When the reaction H(g) + Cl* → HCl(g) (abstraction by a radical) at a surface Si atom on Cl-covered Si₀.₇₅Ge₀.₂₅(001)-2×1, coherently strained to Si (−1.0% in-plane strain) (2.36 nm² cell) is calculated with HSE06-D3(BJ)//r2SCAN+rVV10 with a CCSD(T) cluster correction (remark: not checked against measurements; one random arrangement of the alloy), the E_ads of the unreacted molecule (negative = bound) is -0.02 eV, the reaction energy from separated reactants to separated products is -0.36 eV, the energy change from separated reactants to products still adsorbed on the surface is -0.61 eV and the E_des (product) is 0.25 eV.

We ran r2SCAN+rVV10 on polar orthorhombic (Pca21) HfO2 with In on 12.5% of the cation sites and Nb on 12.5% of the cation sites (stress-free, one quasi-random Hf24In4Nb4O64 cell) and found that its In effective coordination number is 6.5, its d_mean(In), bond length is 2.191 Å, its Hf effective coordination number is 6.7, its d_mean(Hf), bond length is 2.129 Å, its Nb effective coordination number is 6.4 and its d_mean(Nb), bond length is 2.039 Å.

When polar orthorhombic (Pca21) Hf0.5Zr0.5O2 ((101) film at +1% biaxial strain, one quasi-random Hf16Zr16O64 cell, single domain, axis 1 the long one and 3 along the polarization as counted from fluorite) is calculated with r2SCAN+rVV10 (remark: not checked against measurements), the piezoelectric tensor component e33 is -1.47 C/m², the piezoelectric tensor component e31 is -1.84 C/m², the piezoelectric tensor component e32 is -1.59 C/m², the piezoelectric tensor component e15 is -0.26 C/m² and the piezoelectric tensor component e24 is 0.71 C/m².

When the second intermediate in the aqueous cleavage of the Hf-O bond of Hf(OH)3-OHf(OH)3 (a cluster model of HfO2) by NH2OH (by its O) (3 further explicit waters, etchant at 1 mol/L, a path on which the metal first binds the new group; at this point: with the bond whole and a new group other than water on the metal) is calculated with ωB97M-V/SMD//B3LYP-D4, the Hf-O WBO (bond to leaving group) is 0.46, the IAO net charge q(Hf) of the central atom is 1.71 e and the IAO atomic charge on the departing O atom is -0.82 e.

When the second transition state for cleavage of the Hf–O bond in the HfO₂ cluster model Hf(OH)₃-OHf(OH)₃ by HF₂⁻ in water (1 further explicit water, etchant at 1 mol/L, a path on which the metal first binds the new group; at this point: Hf-F forms) is calculated with B3LYP-D4/C-PCM, the Hf–O(leaving group) distance is 2.000 Å, the imaginary frequency magnitude is 90 cm-1, the d(Hf–F) of the forming bond is 3.124 Å and the angle of the bond being formed to the leaving-group bond is 75 degrees.

When Zn(acac) adsorbed on Rh(111) (acac: acetylacetonate) is calculated with RPBE//rev-vdW-DF2 (remark: the same calculation in rev-vdW-DF2 missed its lab check), the formation energy relative to Zn(s), CH₄(g), H₂O(g) and H₂(g) is 6.02 eV.

We ran r2SCAN+rVV10//rev-vdW-DF2 on the reaction Mo(CH2CHCH2)Cp(CO)2* + O* → MoCp(CO)2* + CH2CH(CH2)O* on Mo(321) (remark: this method puts whole depositions too far uphill) and found that its energy change of the surface reaction, each species adsorbed on its own is 0.48 eV.

When a 3-atom Au cluster on bare θ-TaN(0001), ending in Ta (lowest form found, unreacted with the surface) is calculated with RPBE (remark: the same calculation in r2SCAN+rVV10 missed its lab check), the per-atom dissociation energy of the supported cluster into isolated adatoms is -0.09 eV, the E_(N−1) + E1 − EN (adsorbed clusters and isolated adatom) is -0.13 eV, the E/atom above the bulk metal is -1.07 eV and the Eb/n relative to isolated gas-phase atoms (positive = bound) is 3.53 eV.

We ran r2SCAN meta-GGA on GaN (wurtzite), Zn content 25% and Nb content 12.5% of cation sites (stress-free, one quasi-random Ga30Zn12Nb6N48 cell) (remark: the same calculation in r2SCAN+rVV10 missed its lab check) and found that its εxx^∞ (x ⊥ c) is 6.25 and its ε∞ parallel to c is 6.61.

We ran r2SCAN meta-GGA on PtAl2 in Fm-3m (fluorite-type structure, in tension along [111], other stresses relaxed) and found that its separation of the platinum–aluminum neighbours most extended by the load at 12.5% applied tensile strain is 2.734 Å and its separation of the platinum–aluminum neighbours most extended by the load at 15% applied tensile strain is 2.783 Å.

When a Ga atom (bonded to 4 O; 3.68 Å from the defect) at an O vacancy holding one H (charge -1; as H on metal; the missing O was bonded to 2 In and 1 Zn; nearest metals In at 1.6 Å, In at 1.8 Å, Zn at 2.2 Å, Zn at 2.6 Å and In at 3.4 Å) in amorphous InGaZnO4 of low density (5.24 g/cm³) is calculated with HSE06 on r2SCAN geometries (remark: such values missed their lab check; a learned potential made the glass; metals trap two of the electrons, and in HSE06 such forms are almost never as stable as charge +1; the sign means little, as η is near 1), the NQCC C_Q for Ga-71 is -7.8 MHz.

When the CH₃CH₂O/Cu(111) adsorption system is calculated with RPBE//rev-vdW-DF2 (remark: the same calculation in rev-vdW-DF2 missed its lab check), the formation energy referenced to gas-phase CH₄, H₂O and H₂ is 2.38 eV.